DFT results

Task: estimate the r2SCAN+rVV10 result for rocksalt-structured AlN with 4.17% of its cation sites taken by Mg and 4.17% by Sn (fully relaxed, single Al₄₄Mg₂Sn₂N₄₈ SQS).
Answer: volume per cation site 16.91 Å³

Task: estimate the r2SCAN+rVV10 result for tetragonal P42/nmc HfO₂ with Ga and Nb substituting 12.5% and 12.5% of the cations, respectively (fully relaxed, single Hf₂₄Ga₄Nb₄O₆₄ SQS) (remark: the tetragonal cell is distorted, and is tetragonal only on average).
Answer: volume per cation site 33.03 Å³

Task: estimate the r2SCAN+rVV10 result for polar orthorhombic (Pca21) HfO2 with Ce on 6.25% of the cation sites (clamped to the polar phase's (111) plane at +3% biaxial strain, in its own lowest orientation, one quasi-random Hf30Ce2O64 cell).
Answer: volume per cation site 34.81 Å³ and mean in-plane stress (positive if tensile) 9.3 GPa

Q: What does r2SCAN+rVV10 give for wurtzite Zn0.67Mg0.33O with uncompensated vacancies on 2.08% of the O sites (stress-free, one quasi-random Zn32Mg16O47 cell, uniform polarization reversal through the layered hexagonal structure)?
A: The volume per cation site (at the transition state) is 22.35 Å³, the c/a ratio (at the transition state) is 1.326 and the calculated band gap (at the transition state) is 1.74 eV.